Crystal & Space group & Method & Average bond length from Sr to its 9 closest atoms [angstrom] \\
\hline
orthorhombic Ba₃SrSn₈ & #31 & DFT (PBEsol) & 3.503 \\
Sr2MgB2S6 & C2/m & DFT (r2SCAN) & 3.209 \\